{"compound": "Rb3CePa2O9", "space_group": "P-3m1", "method": "DFT (r2SCAN)", "DOS at the Fermi level (SOC included) [per eV per atom]": 0.28}
{"compound": "Cu6SrP2", "space_group": "P4/mmm", "method": "DFT (r2SCAN)", "remark": "metallic, and in good metals electrons carry most of the heat", "B/G": 2.41, "longitudinal sound velocity [km/s]": 4.47, "shear-wave speed cs [km/s]": 2.31, "Debye velocity [km/s]": 2.59, "TD [K]": 311, "minimum phonon thermal conductivity [W m⁻¹ K⁻¹]": 0.83}